{"formula": "NaLiCdTiO4", "sg": "I-4", "case": "+1.5% (001) biaxial strain", "xc": "r2SCAN", "lattice constant a [Å]": 5.084, "lattice constant c [Å]": 8.243, "density [g/cm³]": 3.963, "mean distance to the nearest neighbour [Å]": 1.956, "shortest distance from Li to its first shell of neighbours [Å]": 2.005, "longest distance from Li to its first shell of neighbours [Å]": 2.005}
{"formula": "La4Se3SCl4", "sg": "Pm", "xc": "SevenNet-l3i5 (machine-learned potential)", "shear modulus (Hill average) [GPa]": 22.49, "Young's modulus (Hill average) [GPa]": 59.91, "highest zone-centre vibration of the computed cell [cm⁻¹]": 225.7, "energy of mixing from LaSeCl and LaSCl in the Pnma structure [meV/atom]": 2.687, "Poisson's ratio (Hill average)": 0.332, "longitudinal speed of sound in a polycrystal [km/s]": 4.103}
{"formula": "Mg5ZnO6", "sg": "P4/mmm", "xc": "r2SCAN", "volume [Å³ per atom]": 9.3}
{"formula": "La4CuIn3", "sg": "Pmm2", "case": "+1% uniaxial strain along [010], other dimensions held", "xc": "PET-OMat-S (machine-learned potential)", "lowest optical phonon at the zone centre (negative if imaginary) [cm⁻¹]": 22.49}